| Crystal | System | Theory | Remark | Core-level Ru 3d5/2 binding energy (from the Fermi level, calibrated to one measured line) [eV] | Core-level Ru 3d5/2 binding-energy shift (relative to the substrate's own line) [eV] | Initial-state part of the Ru 3d5/2 shift (relative to the substrate's own line) [eV] | Final-state (screening) part of the Ru 3d5/2 shift (relative to the substrate's own line) [eV] |
|---|---|---|---|---|---|---|---|
| bare Ru(0001) surface | surface Ru atom (bonded to H and 9 Ru, and to Si of the adsorbate; 0.1 Å above the adsorbate-free surface's top heavy atom) beside reacted SiHCl3 (split into Cl2Si (on Ru), H (on Ru) and Cl (on Ru)), θ = 0.99 nm⁻² | r²SCAN ΔSCF on r²SCAN+rVV10 geometries | its lab check passed, but had no case like this; other products may be lower | 279.65 | -0.35 | -0.38 | 0.03 |